DFT results

Calculations on the neutral O(i) defect in CdZnIn4O8 (#216) (28-atom cell) with LAK yield a computed gap between the highest occupied and lowest unoccupied levels of 1.169 eV.